[HSE06 ΔSCF on r2SCAN geometries] amorphous 2:1:3 indium-gallium-zinc oxide, O atom (neighbours Zn at 1.94 Å (which has 5 O), In at 1.98 Å (6 O), In at 2.03 Å (6 O); 2.8 Å from the defect) at interstitial H (charge -1; as H on metal; nearest metals Ga at 1.6 Å, Zn at 1.9 Å, Zn at 3.1 Å, In at 3.2 Å and In at 3.3 Å) (remark: not checked against measurements; a learned potential made the glass; usually not the lowest form at this charge; includes a lasting rearrangement of the glass; without the cell's charged background, about 0.2 eV higher per unit of positive charge): ΔBE(O 1s) relative to the O mean in the defect-free film = -0.71 eV
[HSE06 ΔSCF] Si4O5N2 on Si(001), O atom (bonded to 2 Si at 1.61 to 1.67 Å with an angle of 168°; 4.8 Å from the defect's centre; 0.5 Å into the amorphous Si4O5N2 from the interface) at an O vacancy with added H (charge -1; 2.1 Å into the amorphous Si4O5N2 from the interface) in a stack (remark: atoms' shifts narrowly missed their lab check; one small model of the interface): O 1s chemical shift from the average binding energy in the bulk-like region of the amorphous Si₄O₅N₂ in the absence of the defect = -1.26 eV
[PBEsol ΔSCF on r2SCAN geometries] tetragonal germanium dioxide, O vacancy adjacent to a substitutional As impurity at the Ge site, charge -1, atom: O with 2 Ge at 1.85 to 1.86 Å and 1 As at 2.01 Å, 2.0 Å from the defect (remark: such values missed their lab check): O 1s core-level shift relative to the perfect crystal = -0.89 eV
[LAK ΔSCF on r2SCAN geometries] amorphous In-Zn oxide (In:Zn = 1:1), O atom (neighbours Zn at 1.92 Å (which has 4 O), Zn at 2.00 Å (5 O), In at 2.09 Å (5 O), Zn at 2.16 Å (6 O)), defect-free, quenched sample 6 (remark: not checked against measurements; a learned potential made the glass): ΔBE(O 1s) relative to the O mean in the defect-free film = -0.21 eV
[HSE06 ΔSCF on r2SCAN geometries] amorphous Ga-Zn oxide (Ga:Zn = 2:1), O atom (neighbours Ga at 1.83 Å (which has 4 O), Ga at 1.87 Å (4 O), Zn at 2.00 Å (4 O)), defect-free, quenched sample 5 (remark: not checked against measurements; a learned potential made the glass): ΔBE(O 1s) relative to the O mean in the defect-free film = 0.17 eV
[r2SCAN ΔSCF] amorphous In-Ga-O with In:Ga = 3:1, O atom (neighbours Ga at 1.91 Å (which has 4 O), Ga at 2.03 Å (5 O), In at 2.31 Å (6 O), In at 2.34 Å (5 O); 2.53 Å from the defect) at an O vacancy holding one H (charge +1; as H on metal; the missing O was bonded to 3 In and 1 Ga; nearest metals In at 2.0 Å, In at 2.1 Å, Ga at 2.1 Å, In at 2.7 Å and Ga at 3.7 Å) (remark: not checked against measurements; a learned potential made the glass; without the cell's charged background, about 0.2 eV higher per unit of positive charge): ΔBE(O 1s) relative to the O mean in the defect-free film = 0.52 eV
[r2SCAN ΔSCF on r2SCAN+rVV10 geometries] amorphous InGaZnO₄ with a surface OH density of 6.9 nm⁻², O atom (in C5H14NOSn; bonded to H and Sn; donating an H bond to O) of the adsorbed product of the step O-Sn(iPr)(NMe2)2* + H2O → O-Sn(iPr)(NMe2)(OH)* + HNMe2 (earlier: Sn(iPr)(NMe2)3 binds at O-H and loses NMe2 as HNMe2), adsorbate coverage of 0.86 per nm² (remark: not checked against measurements; one small patch, and a learned potential made the glass; the surface is metastable, as it has a lower form; the product may have lower forms): O 1s core-level shift with respect to O bound to 2 H atoms in gaseous H₂O = -4.34 eV, initial-state contribution to the oxygen 1s chemical shift from oxygen with 2 bonded hydrogen neighbours in H₂O vapour = -0.88 eV, O 1s final-state shift (screening part only) vs. O bonded to 2 H in H₂O(g) = -3.46 eV
[HSE06 ΔSCF on r2SCAN geometries] amorphous 5:1:6 indium-gallium-zinc oxide, O atom (of a hydroxyl; neighbours Zn at 2.06 Å (which has 4 O), Zn at 2.31 Å (5 O), In at 2.42 Å (6 O); H at 0.971 Å; 0.97 Å from the defect) at an O vacancy holding two H (charge +2; as one H on metal and a hydroxyl; the missing O was bonded to 4 Zn; nearest metals Zn at 1.9 Å, Zn at 1.9 Å, Zn at 2.0 Å, Zn at 2.0 Å and Ga at 3.6 Å) (remark: a learned potential made the glass; without the cell's charged background, about 0.2 eV higher per unit of positive charge): ΔBE(O 1s) relative to the O mean in the defect-free film = 1.48 eV